At the HISS level, a substitutional Ge at the Ga dangling-bond site (three N neighbours) near the interface between SiO2 and the polar faces of Al0.25Ga0.75N (depth 0.6 Å in Al0.25Ga0.75N from interface 1 between metal-polar (0001) Al0.25Ga0.75N and SiO2) (remark: one site in one model; includes a wider rearrangement of the stack; a hybrid's energy for a metal is a doubtful reference; not checked against measurements) shows a passivation reaction energy (negative if exothermic) exchanging atoms with Ge and α-Ga (Fermi level at mid-gap of Al0.25Ga0.75N) of 1.26 eV.